DFT results

optB88-vdW//r2SCAN+rVV10 run on clean Ru(0001) surface, reaction HfCp2Cl2 → Hf(C5H5)2Cl* + Cl* (HfCp2Cl2 = dichlorobis(cyclopentadienyl)hafnium) at a full inhibitor layer of acetic acid (bound by AcOH → C2H3O2* + ½ H2; 7.6 per nm²), 1.57 nm² cell (remark: not checked against measurements; a surface atom is drawn up, over an unknown barrier; an inhibitor lifts off the surface, over an unknown barrier; from a constrained structure, not a true saddle; includes a rearrangement of the surface; the inhibitors move aside, over an unknown barrier) finished: transition-state energy referenced to the reactants at infinite separation = 3.16 eV, energy barrier with respect to the adsorbed state = 3.76 eV, ΔE_TS, inhibited minus uninhibited surface, each at its best site = 4.70 eV
ωB97M-V/SMD//B3LYP-D4 run on intermediate in the aqueous cleavage of the Si-Si bond of Si(OH)3-SiH3 (a cluster model of silicon) by F⁻, 1 further explicit water, etchant at 1 mol/L, associative path; at this point: adduct finished: Wiberg bond index of the Si–Si bond to the leaving group = 0.85, q_IAO(central Si) = 1.57 e, intrinsic atomic orbital (IAO) charge of the departing silicon = 0.24 e, Wiberg bond index of the newly formed Si–F bond = 0.42
DD-PBE0 on HSE06 geometries run on InGaZnO4 (P2/m), Ag on Ga's site, Ga and Zn ordered in rows, charge -1, spin 1/2, about Cs symmetry finished: total spin population on the Ag atoms = 0.50 electrons, total spin population on the Ga atoms = 0.00 electrons, total spin population on the In atoms = 0.00 electrons, total spin population on the O atoms = 0.50 electrons, total spin population on the Zn atoms = 0.00 electrons
ωB97M-V/C-PCM//B3LYP-D4 run on the aqueous cleavage of the Si-N bond of Si(NH2)3-N(SiH3)2 (a cluster model of silicon nitride) by HF with acetic acid, 3 further explicit waters, etchant at 1 mol/L, its parts already together, associative path (remark: this method missed its lab check) finished: relative Gibbs energy of intermediate 4 (adduct, 25 °C, separated reactants taken as zero) = -55.7 kJ mol⁻¹, free energy ΔG at 25 °C of transition state 5 (transfer of hydrogen) relative to the free reactants = -29.5 kJ mol⁻¹, Gibbs energy change from the separated reactants to the fifth intermediate (adduct) at 25 °C = -35.8 kJ mol⁻¹, G(TS6, Si-N breaking) − G(separated reactants) at 25 °C = -19.4 kJ mol⁻¹, G(product complex) − G(separated reactants) at 25 °C = -99.8 kJ mol⁻¹
r2SCAN ΔSCF on r2SCAN+rVV10 geometries run on gaseous bis(tert-butylimido)bis(dimethylamido)molybdenum (Mo(NtBu)2(NMe2)2), N atom (bonded to C and Mo; one of 2 alike), isolated molecule (remark: its lab check passed, but lacked some of these elements) finished: nitrogen 1s ionisation energy referred to the vacuum level and calibrated against one measured line = 402.07 eV, XPS chemical shift of N 1s vs. N bonded to 3 H in NH3(g) = -3.45 eV, initial-state contribution to the nitrogen 1s chemical shift from nitrogen with 3 bonded hydrogen neighbours in NH3 vapour = -0.23 eV, core-hole screening part of the N 1s CLS relative to N coordinated to 3 H in an isolated NH3 molecule = -3.22 eV
PBEsol on HSE06 geometries run on low quartz (silicon(IV) oxide), O monovacancy adjacent to a H interstitial, charge 0, spin 1/2, about C1 symmetry (remark: this charge is never the stable one) finished: total spin population on the H atoms = 0.00 electrons, total spin population on the O atoms = 0.38 electrons, total spin population on the Si atoms = 0.62 electrons
binary-encounter-Bethe (BEB) theory on Hartree-Fock orbitals with an ωB97M-V threshold run on gaseous SrF, name: strontium monofluoride (remark: not checked against measurements) finished: total ionization cross section at an incident electron energy of 50 eV = 5.78 Å², total ionization cross section at an incident electron energy of 70 eV = 5.47 Å², total ionization cross section at an incident electron energy of 100 eV = 4.95 Å², total ionization cross section at an incident electron energy of 200 eV = 3.70 Å², total ionization cross section at an incident electron energy of 500 eV = 2.14 Å², total ionization cross section at an incident electron energy of 1000 eV = 1.29 Å²
r2SCAN+rVV10//rev-vdW-DF2 run on reaction cyclo[CH2CH2CHCHCH]* → CpH* + H* on Si-terminated IrSi(011) (axes b < a < c) (remark: the same calculation in rev-vdW-DF2 missed its lab check) finished: activation energy from the adsorbed reactant = 1.11 eV